When CaAc2H8 [#71] is calculated with r2SCAN, the average Ca Bader charge is 1.53 e, the average Ac Bader charge is 1.99 e and the average H Bader charge is -0.69 e. When Ag2MnFe2(PO4)3 [#15] is calculated with r²SCAN+U, the energy above the convex hull is 4 meV per atom and the density is 4.88 g/cm3. We ran r²SCAN+rVV10 on C4H8N2O [#14] and found that its pressure derivative of the band gap is -93.5 meV/GPa, its computed V(dE_g/dV) is 1.39 eV, its computed dE_g^dir/d ln V is 1.53 eV and its bulk modulus under hydrostatic loading is 14.8 GPa. We ran r2SCAN on Cr2GaC [R-3m] and found that its lightness in the CIE L*a*b* color space is 77, its colour parameter a* is 2, its CIE 1976 b* coordinate is 4 and its C* is 5. When GdGaGe2O7 [P21/c] is calculated with r2SCAN, the cell volume per atom is 12 Å3/atom. We ran r2SCAN on YPd6Sn [#123] and found that its ε1 at 633 nm is 1.1 and its absorptive part ε2 of the complex permittivity for 633 nm light is 29. When La2CuZn2 [#12] is calculated with r2SCAN, the cell volume per atom is 23 Å3/atom. We ran r²SCAN+rVV10 on C17H14AuClN2 [#2] and found that its cell volume per atom is 10 Å3/atom. When NaMgAlCl6 [#163] is calculated with r2SCAN, the nearest-neighbour Al–Cl distance is 2.34 Å, the nearest-neighbour Mg–Cl distance is 2.49 Å and the nearest-neighbour Na–Cl distance is 2.83 Å. When ScMg2Ga3 [#123] is calculated with r2SCAN, the ħω_p is 6.07 eV, the √⟨v_F²⟩ is 8.58 ×10⁵ m/s, the product of resistivity and mean free path is 12.2 ×10⁻¹⁶ Ω m², the smallest intraband plasma frequency is 5.59 eV, the largest intraband plasma frequency is 6.29 eV and the resistivity × MFP along the best axis is 11.2 ×10⁻¹⁶ Ω m². We ran r²SCAN+U shifted to the HSE06 gap on BaNi(SeO3)2 [C2/c] and found that its RI at 589 nm (26° from the c axis) is 1.85, its refractive index n along [010] at λ = 589 nm is 1.91 and its refractive index at 589 nm in a direction 18° from the a axis is 1.93. When VCl2·2H2O [#12] is calculated with r²SCAN+U+rVV10, the m*_DOS (electrons) is 4.0 m0, the effective density of states in the conduction band at room temperature is 2e+20 cm⁻³, the energy difference from the first conduction band to the next with the same spin is 0.55 eV, the hole mass is 38 m0, the hole DOS effective mass is 18 m0 and the Nv at room temperature is 1.9e+21 cm⁻³.